First-principles data

4H-SiC (P63mc) doped with indium to 3.0×10²¹ cm⁻³ (6.25% of the silicon sites), neutral impurity under periodic boundary conditions, hexagonal-layer site surrounded by 4 C, site-symmetry group 3m, cell held at the undoped r2SCAN lattice, without spin-orbit coupling; LAK on r2SCAN geometries (remark: not checked against measurements; another form is close in energy, and other methods may prefer it; its carriers are neither clearly free nor bound); energy shift of the lowest minority-spin split CBM level relative to the undoped host: -0.050 eV; minority-spin spectral weight of the lowest CBM sublevel: 23 %; shift due to doping of the second-lowest minority-spin level arising from the splitting of the conduction band minimum (CBM): 0.122 eV; share of the conduction-band-edge spectral weight in its second-lowest split component (minority spin): 33 %; shift on doping of the third-lowest level into which the conduction band edge splits (minority spin): 0.376 eV; spectral weight of the third-lowest level into which the conduction band edge splits (minority spin): 27 %